Simulation summary

Within HSE06@PBE, anti-CdCl2-type Cs2O(11-20) surface (6.2 Å thick) is found to have a calculated band gap of 2.04 eV. Experiment gives bulk Cs2O (R-3m) a band gap of 2.0 eV.
Within PBEsol, a (110) surface slab of GaBi (thickness ~13 Å, Sb replacing the outermost Bi atoms) is found to have a calculated band gap of 0.00 eV.
Within PBE+D3(BJ), a 2D sheet of TeSeO6 [C2, #5] (2L) is found to have a calculated band gap of 2.22 eV.
Within r2SCAN, anticotunnite Na2S is found to have a calculated band gap of 2.95 eV.